Computed values

At the ωB97X-D3(BJ) level, gaseous IF2 (name: iodine difluoride) shows a Hirshfeld charge q(I) of 0.51 e, a Hirshfeld charge on each F atom of -0.25 e, a Hirshfeld spin population on the I atom of 0.73 and a spin population (Hirshfeld) of each fluorine atom of 0.14.
At the ωB97X-D3(BJ) level, gaseous IF4⁺ (singlet, cation of: iodine tetrafluoride) shows a Hirshfeld charge q(I) of 1.27 e, a lowest Hirshfeld partial charge on any F atom of -0.11 e and a Hirshfeld charge of the most positive fluorine atom of -0.03 e.
At the ωB97X-D3(BJ) level, gaseous C2H5I⁻ (doublet, in loosely held pieces, anion of: iodoethane) shows a Hirshfeld charge q(I) of -0.88 e and a Hirshfeld spin population on the I atom of 0.00.